Computed values

La4PdZn (F-43m, cubic) by r2SCAN => Re(ε) at 633 nm -15, Im(ε) at 633 nm 20
La2Mg2Rh4B (I4/mmm, tetragonal) by r2SCAN => Re(ε) at 633 nm 1.9, Im(ε) at 633 nm 21
MnRh3Ga4 (P4/mmm, tetragonal) by r2SCAN => Re(ε) at 633 nm 0.26, Im(ε) at 633 nm 16
V12Rh3Ga (Pmmm, orthorhombic) by r2SCAN => Re(ε) at 633 nm -9.9, Im(ε) at 633 nm 40
HfVIr (Imma, orthorhombic) by r2SCAN => Re(ε) at 633 nm 3.2, Im(ε) at 633 nm 28
Sc2RhIr (P4/mmm) by r2SCAN => Re(ε) at 633 nm -8.0, Im(ε) at 633 nm 11
ZrIr7 (Fm-3m, cubic) by r2SCAN => Re(ε) at 633 nm -13, Im(ε) at 633 nm 31
La5PdGa4 (P4/mmm, tetragonal) by r2SCAN => Re(ε) at 633 nm -6.1, Im(ε) at 633 nm 21
Ca3Pd5Ga2 (P4/mbm, tetragonal) by r2SCAN => Re(ε) at 633 nm -10, Im(ε) at 633 nm 11
BaSrPd4In2 (P-6m2, hexagonal) by r2SCAN => Re(ε) at 633 nm -3.7, Im(ε) at 633 nm 7.9
MgNi3Ga2 (P6/mmm, hexagonal) by r2SCAN => Re(ε) at 633 nm -7.5, Im(ε) at 633 nm 12
ZrTiCSe (P63mc, hexagonal) by r2SCAN => Re(ε) at 633 nm 0.90, Im(ε) at 633 nm 10
Na3Ba7Pt2 (Cmmm) by r2SCAN => Re(ε) at 633 nm -5.7, Im(ε) at 633 nm 4.8
NbWMo2 (Fm-3m, cubic) by r2SCAN => Re(ε) at 633 nm -3.0, Im(ε) at 633 nm 22
Ti4Pd3Zn2 (P-3m1, trigonal) by r2SCAN => Re(ε) at 633 nm -2.6, Im(ε) at 633 nm 19
ScAlGe (Pnma, orthorhombic) by r2SCAN => Re(ε) at 633 nm 0.27, Im(ε) at 633 nm 21
Y4Ag3In (R-3m, rhombohedral) by r2SCAN => Re(ε) at 633 nm -1.2, Im(ε) at 633 nm 11
NbW3 (P4/mmm, tetragonal) by r2SCAN => Re(ε) at 633 nm -3.5, Im(ε) at 633 nm 24
Nd2Pd3Ge5 (Ibam) by r2SCAN => Re(ε) at 633 nm -1.2, Im(ε) at 633 nm 19
Pt9Al2Sn (P4/mmm, tetragonal) by r2SCAN => Re(ε) at 633 nm 6.5, Im(ε) at 633 nm 45
Zr4C3P (P63/mmc, hexagonal) by r2SCAN => Re(ε) at 633 nm 5.5, Im(ε) at 633 nm 12
La2CoAu (Amm2, orthorhombic) by r2SCAN => Re(ε) at 633 nm -6.7, Im(ε) at 633 nm 21
BaPd2Sb2 (I4/mmm, tetragonal) by r²SCAN+rVV10 => Re(ε) at 633 nm -0.22, Im(ε) at 633 nm 13
Li2Pr2Ge3 (Cmcm, orthorhombic) by r2SCAN => Re(ε) at 633 nm 10, Im(ε) at 633 nm 19